LaTi2AlO6 in Pmc2_1
functional: r2SCAN
D(E) averaged from about 0.4 eV below to about 0.4 eV above E_F: 0.453 states/eV per atom

Cs4TlBi3 in Pmm2
functional: HSE06
D(E) averaged from about 0.4 eV below to about 0.4 eV above E_F: 0.271 states/eV per atom

Sc2Cr2CSi2 in C2/m, neutral chromium on the scandium site (Cr(Sc)), 28-atom supercell
functional: LDA
remark: doubtful: the run may have ended in a false, metastable or unconverged electronic or spin state
D(E) averaged from about 0.4 eV below to about 0.4 eV above E_F: 0.665 states/eV per atom
net μ_spin per cell: 0.000 Bohr magnetons
maximum spin magnetic moment on a single atom: 0.000 Bohr magnetons

PbO2 in Pnma, hafnium-for-lead substitution (Hf(Pb)), site fraction 1/8
functional: WC
remark: doubtful: the average over energy may be far from the value at the Fermi level itself, and can even change the other way
D(E) averaged from about 0.4 eV below to about 0.4 eV above E_F: 0.438 states/eV per atom

Ti6Ni7 in R-3m
functional: r2SCAN+rVV10
D(E) averaged from about 0.4 eV below to about 0.4 eV above E_F: 1.014 states/eV per atom

Hf3Co in Cmcm, neutral Hf vacancy (15-fold site), 24-atom cell
functional: r2SCAN
D(E) averaged from about 0.4 eV below to about 0.4 eV above E_F: 1.033 states/eV per atom

C14 TiZn2, nickel-for-zinc substitution (Ni(Zn)) (12-fold site), site fraction 1/24
functional: PBEsol
D(E) averaged from about 0.4 eV below to about 0.4 eV above E_F: 0.730 states/eV per atom
spin polarization near the Fermi level: -7.95 %
net μ_spin per cell: 14.3 Bohr magnetons
maximum spin magnetic moment on a single atom: 1.026 Bohr magnetons

TaMo2Se2Te4 in P3m1, neutral Te vacancy (site 4 of 4), 36-atom cell
functional: optB88-vdW
remark: doubtful: the cells may differ in a second way, such as a distortion that only some of them made, so their differences needn't come from the stated change
D(E) averaged from about 0.4 eV below to about 0.4 eV above E_F: 0.464 states/eV per atom